Computed values

At the DFT (r2SCAN) level, Fe3Co3Ga2 (#47) shows a minimum cobalt–gallium bond distance d_min of 2.45 Å, a minimum iron–cobalt bond distance d_min of 2.46 Å and a Fe–Fe nearest-neighbor distance of 2.48 Å.

At the r²SCAN+rVV10 level, Na4BaP2 (#166) shows a Ba 5p electron count per atom (filled states) of 6.0, an occupied Ba 5p band centre relative to the VBM of -13.14 eV, a P 3p electron count per atom (filled states) of 4.8 and an occupied P 3p band centre relative to the VBM of -0.88 eV.

At the r²SCAN+U shifted to the HSE06 gap level, Cs2MoF7 (C2/c) shows a computed absorption edge offset above E_g of 2.70 eV, a direct optical absorption onset E_onset at 10 μm⁻¹ of 5.67 eV, an α_dir(589 nm) of 0.00 per μm and a maximum theoretical PV efficiency for a 0.5-micrometer-thick absorber (direct absorption only) of 0.7 %.

According to r²SCAN+rVV10, Tl4ZrS4 (#2) has a second-order elastic constant C44 of 12.9 GPa, a second-order elastic constant C55 of 11.1 GPa, a second-order elastic constant C66 of 13.7 GPa, a second-order elastic constant C14 of -0.9 GPa, a second-order elastic constant C15 of -0.2 GPa and a second-order elastic constant C16 of 6.5 GPa.